DFT results

The reaction SiMe3(NMe2) → SiMe3* + NMe2* (with further changes of bonds; SiMe3(NMe2) = (dimethylamino)trimethylsilane) on hydroxylated (0001) surface of hexagonal La₂O₃ with 10.0 OH groups per nm² (supercell area of 1.20 nm²) was studied in optB88-vdW//r2SCAN+rVV10 (remark: not checked against measurements; other bonds change too; the slab has a lower form; the surface has many forms, and lower ones may exist), where its reaction energy (from the separated reactants to the adsorbed products) equals -1.72 eV.
The reaction [C4H10O3P]* + Ru(tmm)(CO)3 → [C4H10O3P]Ru(tmm)(CO)2* + CO (Ru(tmm)(CO)3 = tricarbonyl(trimethylenemethane)ruthenium) at a full inhibitor layer of butylphosphonic acid (bound by BuPO3H2 + OH* → PC4H10O3* + H2O; 3.4 per nm²), less one molecule per cell, on non-crystalline SiO₂ with 4.1 surface OH groups per square nanometer (supercell area of 1.45 nm²) was studied in rev-vdW-DF2//r2SCAN+rVV10 (remark: not checked against measurements; one patch of a glass that a learned potential made; the slab has a lower form), where its reaction energy (from the separated reactants to the adsorbed products) equals 0.69 eV and its reaction energy (from the separated reactants to the separated products) equals 0.89 eV.
Within HSE06-D3(BJ)//r2SCAN+rVV10, the reaction In(CH3)2* → InCH3* + CH3* (decomposition of an adsorbed fragment; the group's CH3 moves to a surface Ga atom that is three or more bonds from its site, and its In atom bonds to a surface N atom that is two bonds from its site) at two bonded surface atoms (Ga-H and N-In(CH3)2) on otherwise clean GaN(101̄0) surface (surface supercell of 1.32 nm²) (remark: not checked against measurements; the surface rearranged as it relaxed) is found to have a reaction energy of -0.24 eV and a reaction energy (to the product, at the best site found) of -0.76 eV.
Within optB88-vdW//r2SCAN+rVV10, the reaction SiH2I2 → SiH2I* + I* at a full inhibitor layer of butanethiol (bound by BuSH → C4H9S* + ½ H2; 6.1 per nm²), less one molecule per cell, on bare Cu(111) surface (supercell area of 1.48 nm²) (remark: not checked against measurements) is found to have a reaction energy (from the separated reactants to the adsorbed products) of -0.30 eV.
the reaction CH3C(CH)O* → CH3C(C)O* + H* on Mo(321) was studied in r2SCAN+rVV10//rev-vdW-DF2 (remark: not checked against measurements), where its reaction energy (each species adsorbed separately) equals -0.84 eV.
the reaction H2O* + O* → 2 OH* on Si-terminated tetragonal WSi2(112) was studied in r2SCAN+rVV10//rev-vdW-DF2 (remark: not checked against measurements; the surface itself rearranges), where its reaction energy (each species adsorbed separately) equals -1.42 eV.
Within rev-vdW-DF2, the reaction BBB* → B2* + B* on Si-terminated MnP-type RhSi(011) (axes b < a < c) (remark: not checked against measurements) is found to have a reaction energy (each species adsorbed separately) of 0.71 eV.
Within r2SCAN+rVV10//rev-vdW-DF2, the reaction cyclo[CH(Si)CHCHCHCH]* → (Cp)* + Si* on Si-terminated CoSi2(111) (remark: not checked against measurements) is found to have a reaction energy (each species adsorbed separately) of 0.21 eV.
Within rev-vdW-DF2, the reaction Al(EtCp)I* → Al(EtCp)* + I* on Al/Ir-terminated IrAl(110) (remark: this method puts whole depositions too far uphill) is found to have a reaction energy (each species adsorbed separately) of -0.14 eV.
Within rev-vdW-DF2//r2SCAN+rVV10, the reaction SiH3Cl(g) → SiH2Cl* + H* (dissociative adsorption; SiH2Cl goes to the Ge atom and H to the Si atom) at neighbouring atoms of two dimers in one row (bare Si and bare Ge) on clean silicon (001) surface with a 2×1 reconstruction (surface supercell of 2.36 nm²) (remark: not checked against measurements; a state with two lone dangling bonds may have a lower, spin-polarized form) is found to have a reaction energy (from the separated reactants to the product) of -1.39 eV.
The reaction [CHO2]* + HfCp(NMe2)3 → NMe2* + [CHO2]Hf(C5H5)(NMe2)2* (HfCp(NMe2)3 = (cyclopentadienyl)tris(dimethylamido)hafnium) at a full inhibitor layer of HCOOH (bound by HCOOH + OH* → CHO2* + H2O; 6.7 per nm²), less one molecule per cell, on non-crystalline HfO₂ with 6.7 surface OH groups per square nanometer (supercell area of 1.19 nm²) was studied in r2SCAN+rVV10 (remark: not checked against measurements; one patch of a glass that a learned potential made), where its reaction energy (from the separated reactants to the adsorbed products) equals -1.26 eV.
Within r2SCAN+rVV10//rev-vdW-DF2, the reaction Ni(CH2CHCH)(Cp)* → Ni(Cp)* + CH2CHCH* on Si-terminated NiSi2(111) (remark: this method puts whole depositions too far uphill) is found to have a reaction energy (each species adsorbed separately) of -0.61 eV.